PbInBr3 (R-3, #148) by r²SCAN, averaged at 300 K -> ⟨mh*⟩ 0.97 m_e
monoclinic NaSbS2 (C2/c) by r²SCAN, averaged at 300 K -> ⟨mh*⟩ 0.31 m_e
Cs2PbSnBr6 (Fm-3m, #225) by r²SCAN+rVV10, averaged at 300 K -> ⟨mh*⟩ 0.12 m_e
K2CuSb (Cmcm, #63) by r²SCAN+rVV10, averaged at 300 K -> ⟨mh*⟩ 1.88 m_e
Li2PbO2 (Fdd2, #43) by r²SCAN, averaged at 300 K -> ⟨mh*⟩ 2.053 m_e
HgReO4 (P-1) by r²SCAN+rVV10, averaged at 300 K -> ⟨mh*⟩ 1.39 m_e
Tl3SeI (R-3, #148) by r²SCAN+rVV10, averaged at 300 K -> ⟨mh*⟩ 0.44 m_e
Ca3MgSi2 (P21/m) by r²SCAN, averaged at 300 K -> ⟨mh*⟩ 0.45 m_e
ZnIn2Se4 (P63mc) by a calculation of effective masses (r²SCAN on HSE06+D3's structure, without spin-orbit coupling) -> ⟨mh*⟩ 0.76 m_e, m*_DOS,e 0.10 m_e, smallest principal value of the conduction-band effective mass tensor 0.11 m_e, electron effective mass in the heaviest direction 0.11 m_e, splitting between the lowest and next conduction bands at the conduction band minimum 0.85 eV, valence-band DOS effective mass 2.21 m_e
SrMg4Sb2Te2 (R-3m, #166) by r²SCAN+rVV10, averaged at 300 K -> ⟨mh*⟩ 0.97 m_e
SrGa2GeO6 (C2/m) by r²SCAN, averaged at 300 K -> ⟨mh*⟩ 3.43 m_e
GaSiS (R-3m, #166) by r²SCAN+rVV10, averaged at 300 K -> ⟨mh*⟩ 0.45 m_e
gamma-GaSe (R3m) by r²SCAN, averaged at 300 K -> ⟨mh*⟩ 0.50 m_e; vs expt.: GaSe (phase not stated): hole mass = 0.5 m_e (density-of-states, approximate value, p-type, Hall constant)
AlPS4 (I222, #23) by r²SCAN, averaged at 300 K -> ⟨mh*⟩ 1.93 m_e
K2AgPBr6 (Fm-3m, #225) by r²SCAN+rVV10, averaged at 300 K -> ⟨mh*⟩ 0.32 m_e
Bi2S2IBr (Pmm2) by r²SCAN+rVV10, averaged at 300 K -> ⟨mh*⟩ 0.78 m_e